With DFT-PBE, we obtain for NaCo4S4 in I4/m a ΔH_f of -0.5 eV/atom. With DFT (r2SCAN), we obtain for SiB4S4 in I-4 a ΔH_f of -0.3 eV/atom. With r²SCAN+U, we obtain for Ba4MnTaO8 in Cmmm a ΔH_f of -3.1 eV/atom. With r²SCAN+rVV10, we obtain for CsMn2SnAs3 in Pmm2 a ΔH_f of -0.4 eV/atom.